Simulation summary

Formula & Symmetry & System & Method & Result \\
\hline
CsCd2 & Imma & - & DFT (LDA) & volume 33 Å³ per atom \\
ZnTi$_{2}$Ge$_{3}$ & Amm2 & +2% biaxial strain in the (100) plane & DFT (LDA) & density of states within about 0.2 eV of the Fermi level 0.520 states/eV per atom \\